Simulation summary

With r²SCAN-D4//ωB97X-D3(BJ), we obtain for the gas-phase dissociative electron attachment e⁻ + BMe2F → BMe2⁻ + F (remark: not checked against measurements) a thermochemical threshold energy at 0 K of 7.28 eV. With B2GP-PLYP-D3(BJ)//ωB97X-D3(BJ), we obtain for the gas-phase dissociative ionization e⁻ + GaMe2Ph → GaMe2 + Ph⁺ + 2 e⁻ (remark: not checked against measurements) a thermochemical threshold energy at 0 K of 11.98 eV. With PBE0-D3(BJ)//ωB97X-D3(BJ), we obtain for the gas-phase dissociative ionization e⁻ + Zn(OtBu) → Zn + OtBu⁺ (rearranged) + 2 e⁻ (remark: not checked against measurements) a thermochemical threshold energy at 0 K of 7.13 eV. With CCSD(T)//ωB97X-D3(BJ), we obtain for the dipolar dissociation (DD) channel e⁻ + AlCl2(SH) → [SH]⁻ + [AlCl2]⁺ + e⁻ (gas phase) (remark: not checked against measurements) a thermochemical threshold energy at 0 K of 9.58 eV. Calculations on the gas-phase ion-pair formation e⁻ + HfMeCl3 → HfMeCl2⁺ + Cl⁻ + e⁻ with ωB97M-V//ωB97X-D3(BJ) (remark: not checked against measurements) yield a thermochemical threshold energy at 0 K of 9.09 eV. With ωB97M-V//ωB97X-D3(BJ), we obtain for the gas-phase dissociative electron attachment e⁻ + SnFI3 → SnFI2⁻ + I (remark: not checked against measurements) a thermochemical threshold energy at 0 K of -1.71 eV. Calculations on the formation of the Fe(CO)⁺/F⁻ ion pair in electron collisions with free FeF(CO) molecules with ωB97M-V//ωB97X-D3(BJ) (remark: not checked against measurements; unsure, as CCSD(T) disagrees) yield a thermochemical threshold energy at 0 K of 8.78 eV. Calculations on dissociative ionization of gaseous MoBr(CO)4 to MoBr(CO)3⁺ + CO + 2e⁻ by electron impact with PBE0-D3(BJ)//ωB97X-D3(BJ) (remark: not checked against measurements) yield a thermochemical threshold energy at 0 K of 9.54 eV.